First-principles data

DFT-r2SCAN run on N in Cu at 750 K finished: free energy of segregation to grain boundaries = -0.586 eV, segregation energy at the deepest site = -0.872 eV, volume added per dissolved atom = 9.88 Å³